First-principles data

- LaSi/Ga2AsSb(001) contact: r2SCAN with HSE06 band edges (remark: this method failed a lab check: a barrier's change between two contacts on one III–V crystal; this method failed a lab check: a barrier's change between two nitrides or other such compounds on Si or Ge) n-type SBH -0.20 eV, p-type SBH 0.61 eV
- GeSe on SnSb2Te4: HSE06 with r2SCAN's spin-orbit shift theoretical band gap E_g of SnSb2Te4 0.585 eV, theoretical band gap E_g of GeSe 1.819 eV
- CdI2 bilayer: r2SCAN+rVV10 (remark: this method failed a lab check: normal stiffness) layer-breathing force constant per unit area (K_z) 32.4 GPa/nm
- I-42m Cu2ZnGeSe4(001) on F-43m VFeSb(100): r2SCAN+rVV10 work per unit area to separate the interface into two free surfaces 2.29 J m-2, shortest interatomic distance across the interface 2.37 angstrom, interface dipole 0.92 eV
- a-Al2O3/crystalline AgTa interface, interfacial oxygen 4.5 nm⁻²: DFT-r2SCAN (remark: a learned potential made the glass; this method failed its lab check) metal gate effective work function 4.267 eV
- BaCu4S3(010)/RbLuO2(10-14) stack: r2SCAN+rVV10 work per unit area to separate the interface into two free surfaces 0.75 J m-2, shortest interatomic distance across the interface 2.47 angstrom, interface dipole 0.30 eV
- Ni(111)/InGaSb2(100) [zincblende (110)] stack: r2SCAN+rVV10 with HSE06 band edges (remark: this method failed a lab check: a barrier's change between two metals on one substrate) n-type SBH -0.10 eV, p-type SBH 0.21 eV
- TbAs(100)/SrSe(100) stack: r2SCAN+rVV10 with HSE06 band edges (remark: this method failed a lab check: a barrier's change between two metals on one substrate; 4f levels left out) n-type SBH 1.53 eV, p-type SBH 1.41 eV
- Tl/β-Ga2O3(-201) contact: DFT-r2SCAN interface energy 1.00 J m-2
- B13C2(0001)/SiSe2(100) stack: r2SCAN+rVV10 with HSE06 band edges (remark: this method failed a lab check: a barrier's change between two metals on one substrate) n-type SBH 0.94 eV, p-type SBH 1.72 eV
- 1L-SnSe2/1L-MoSe2: r2SCAN+rVV10 E_b 14.93 meV Å⁻², d_int 3.522 angstrom, interface dipole 0.01 eV
- F-43m SiGe(110) on I4/mcm AgAuF4(110): r2SCAN+rVV10 with HSE06 band edges hole barrier from SiGe into AgAuF4 0.81 eV, electron barrier from AgAuF4 into SiGe -0.49 eV